PBE0-D3(BJ)/SMD//B3LYP-D4 run on neutral aqueous hydrolysis of Sn(OH)3–OSn(OH)3 (a cluster mimicking SnO2) at the Sn–O bond, hydrolytic cleavage in neat water with 4 additional explicit waters (remark: this method missed its lab check; the metal has fewer neighbors than in many solids, so may react far more easily than its film; the metal may hold too few waters; ωB97M-V's barriers on metals are below measured ones; forms with a further bridge, which can be much lower, were left out) finished: Gibbs free energy barrier at 25 °C (largest rise from the reactants or any preceding minimum) = 39.0 kJ mol⁻¹, lg(k/s⁻¹) per bond from Eyring theory in pure H2O at 25 °C = 6.0
harmonic transition-state theory on rev-vdW-DF2 run on reaction Rh(cod)(Cp)* → Rh(cod)* + (Cp)* on Rh(111) precovered with 5.1 O per nm², 1.57 nm² cell, cod: 1,5-cyclooctadiene (remark: this method missed its lab check on clean surfaces' barriers; any barrier to entering the layer is left out; the saddle is mainly another motion than the bond's breaking; may be too fast, as any rise to the separated fragments isn't counted) finished: base-10 logarithm of the reaction probability per incident gas molecule at 300 °C, if not blocked by the layer = 0.0
rev-vdW-DF2 run on Mo(HI)(NH)I3 adsorbed on the Mo/N-terminated (001) surface of β-Mo2N (remark: the program warned about an electronic state; some starts fell apart, so it may be short-lived) finished: intramolecular N–H bond length of the adsorbed species = 1.03 Å
r2SCAN+rVV10//rev-vdW-DF2 run on N2H4 adsorbed on Ru(0001) precovered with 6.9 Cl per nm², 1.02 nm² cell (remark: the same calculation in rev-vdW-DF2 missed its lab check on clean surfaces) finished: ΔE_ads (negative for stable adsorption) = -1.96 eV, change in E_ads with respect to the pristine surface (positive = less strongly bound) = -0.04 eV
HSE06 hybrid DFT run on alpha-AlF3 (No. 167), cerium dopant on an aluminum site (Ce_Al) (remark: this charge state isn't settled) finished: dNN(Ce–F) at q = +1 = 2.11 Å, off-center distance of the Ce dopant, charge state +1 = 0.00 Å, dNN(Ce–F) at q = 0 = 2.20 Å, off-center distance of the Ce dopant, charge state 0 = 0.00 Å
HSE06 hybrid DFT run on ZB GaAs, gallium vacancy (V_Ga), charge -2, spin 1/2, about C3v symmetry, nucleus: As with 3 Ga at 2.45 to 2.46 Å, with the most spin (remark: sensitive to the k-mesh; the isotropic part lacks core polarization; in a test radical the isotropic part was over 25% off the all-electron value) finished: principal HFCC A(⁷⁵As), smallest in magnitude = 201 MHz, principal HFCC A(⁷⁵As), intermediate in magnitude = 201 MHz, ⁷⁵As hyperfine principal component Azz (largest in magnitude) = 724 MHz
detailed balance with unit sticking on rev-vdW-DF2 run on SiCl4 on Si-terminated C54-TiSi2(111) (remark: this method missed its lab check on binding energies) finished: desorption rate constant at 200 °C, log10(k/s⁻¹) = 12.2, desorption rate constant at 300 °C, log10(k/s⁻¹) = 12.7, desorption rate constant at 400 °C, log10(k/s⁻¹) = 13.1
transition-state theory on r2SCAN+rVV10 run on methylated amorphous SiO2 (a model of SiOCH), with 2.8 Si-CH3 and 1.4 OH per nm², reaction Ru(tmm)(CO)3 → Ru(tmm)(CO)2* + CO (Ru(tmm)(CO)3 = tricarbonyl(trimethylenemethane)ruthenium) at a full inhibitor layer of butylphosphonic acid (bound by BuPO3H2 + OH* → PC4H10O3* + H2O; 0.7 per nm²), 1.45 nm² cell, gas at 10 Pa (remark: not checked against measurements; one patch of a glass that a learned potential made; the slab may have a lower form; with estimated vibrations) finished: Arrhenius activation energy at 250 °C, relative to the adsorbed state = 1.88 eV, log10 of the pre-exponential factor for the reaction from the adsorbed state in s⁻¹ at 250 °C = 13.1, log10 of the surface reaction rate constant relative to the adsorbed state, k in s⁻¹, T = 250 °C = -5.0, log10(k_−1/s⁻¹) for the reverse step at 250 °C = 11.9, −kB d ln k_des/d(1/T) of the gaseous product at 250 °C = 0.14 eV, log10 of the prefactor of desorption of the gaseous product in s⁻¹ at 250 °C = 14.0